Calculations on the (001) surface of CsBa2Sr4Ca2H5S6 [I4/mmm] with r2SCAN yield a surface energy of 0.3 J/m2. With r2SCAN+rVV10, we obtain for tin disulfide [R-3m, rhombohedral] a binding energy of a hydrogen-like acceptor of 144.3 meV, an orbital radius of a hydrogen-like acceptor of 4.3 Å, a binding energy of a hydrogen-like donor of 55.0 meV, an orbital radius of a hydrogen-like donor of 11.7 Å and a static permittivity that screens a point charge of 11.4. Calculations on K2NbSbO6 [Fm-3m, cubic] with r2SCAN yield a net moment of 0.0 μB/atom. Calculations on the half-Heusler ZrPtSn (100) surface with r2SCAN yield a surface energy of 1.9 J/m2. Calculations on MgFeIr3Be [P3m1, trigonal] with r2SCAN yield a bulk modulus of 222 GPa. With r2SCAN+rVV10, we obtain for Cs8(SH)3(SeH)3S·H2O [Pm, monoclinic] (no spin) an energy of formation of -1.0 eV/atom. Calculations on Hf3Zr3Mo4N6S8Br4F2 [R3, rhombohedral] with HSE06 yield a calculated band gap of 2.3 eV. With r2SCAN, we obtain for RbBaVSe4 [Pnma, orthorhombic] a volume of 31 Å³/atom. Calculations on La3AsTe3 [R3c] with r2SCAN+rVV10 yield a volume of 31 Å³/atom. With r2SCAN, we obtain for CuNiMn2S4 [I-42m, tetragonal] an energy of formation of -0.7 eV/atom. With r2SCAN, we obtain for zirconium monogermanide [Fm-3m, cubic] an energy above competing phases of 20 meV/atom and a states at Fermi level of 0.20 per eV per atom. With HSE06, we obtain for Hg3W4S8 [R3m, rhombohedral] a calculated band gap of 1.6 eV.